First-principles data

formula & symmetry & case & functional & result \\
\hline
Ti$_{6}$AuGa$_{5}$ & Immm & - & r²SCAN & 3d orbital population per Ti atom (occupied states) 2.9; titanium 3d band centre (filled states only, Fermi level at zero) -1.56 eV; 5d orbital population per Au atom (occupied states) 9.5; gold 5d band centre (filled states only, Fermi level at zero) -5.46 eV; 4s orbital population per Ga atom (occupied states) 1.1; gallium 4s band centre (filled states only, Fermi level at zero) -6.95 eV \\
ordered IrGa$_{0.8}$Al$_{0.2}$ & P4/mmm & iridium-193 Mössbauer spectra & r²SCAN & mean isomer shift δ with respect to metallic iridium -1.07 mm/s \\
C$_{16}$H$_{10}$N$_{4}$O$_{4}$ & P$\bar{1}$ & - & r2SCAN+rVV10 & formation enthalpy -0.12 eV/atom \\
V$_{3}$O$_{3}$(PO$_{4}$)$_{2}$ & P2$_{1}$/c & - & r2SCAN+U & effective DOS N$_{v}$ (T = 300 K) 5.6e+20 cm⁻³; energy separation to the next valence band of the same spin 0.00 eV; energy distance to the opposite-spin VBM 1.28 eV \\
Ba$_{3}$PdAs & P2$_{1}$/c & - & r2SCAN+rVV10 & magnetic polarization J 0.048 T; electron spin polarisation at ε$_{F}$ 55 % \\
NaAgCaBr$_{4}$ & Imma & - & r2SCAN+rVV10 & mean atomic volume 29.9 A^3/atom \\
RbUH$_{2}$Br$_{8}$ & P$\bar{1}$ & - & r2SCAN+rVV10 & energy above the convex hull 22 meV per atom; cohesive energy 3.09 eV/atom; density ρ 4.03 g/cc; formation energy E$_{f}$ calculated with spin–orbit coupling (SOC) -1.156 eV/atom \\
Ca$_{2}$NpO$_{5}$ & Cmcm & - & r²SCAN & m$_{e}$* (DOS) 16 m₀; 300 K effective density of conduction-band states N$_{C}$ 1.6e+21 cm⁻³; energy distance to the next-lowest conduction band with the same spin orientation 0.03 eV; m$_{h}$* 36 m₀; effective hole mass for density of states calculations 21 m₀; effective DOS N$_{v}$ (T = 300 K) 2.5e+21 cm⁻³ \\
Sc$_{6}$SnS$_{3}$ & P2$_{1}$/m & - & r²SCAN & density of states at the Fermi level with spin-orbit coupling 0.51 per eV per atom \\
Sn2SeBrCl & P2/c & - & HSE06 & calculated E$_{g}$^dir 1.63 eV; calculated E$_{gap}$ with SO coupling 1.33 eV; calculated lowest direct energy gap with spin–orbit effects 1.59 eV \\
C$_{10}$H$_{8}$FNO$_{4}$ & P$\bar{1}$ & - & r2SCAN+rVV10 shifted to the HSE06 gap & refractive index extrapolated to infinite wavelength 1.96; optical dielectric constant 3.84; n at 589 nm 2.32; double refraction at long wavelengths 0.921; Δn at 589 nm 1.670; direct optical absorption onset E$_{onset}$ at 1 μm⁻¹ 2.48 eV \\
SrIn$_{4}$ & Cmcm & - & r²SCAN & avg. Bader vol. (Sr) 20.4 Å³; avg. Bader vol. (In) 30.4 Å³ \\
FrEuW2O8 & C2/c & - & r2SCAN+U & size of the spin moment per europium atom with spin-orbit interaction included 5.95 μB; net spin moment with SOC 5.97 μB per formula unit \\
AuBa6N & P-31m & - & r2SCAN+rVV10 & fractional change in magnetic moment per fractional change in volume 0.10; bulk modulus B 11.8 GPa \\
SrAuCrTe3 & P21/m & - & r2SCAN+rVV10 & calculated E$_{gap}$ with SO coupling 0.00 eV \\
CrFe$_{5}$Al$_{6}$ & Cmmm & - & r²SCAN & Bader partial charge averaged over Cr sites -0.26 e; Bader partial charge averaged over Fe sites -0.99 e; Bader partial charge averaged over Al sites 0.86 e \\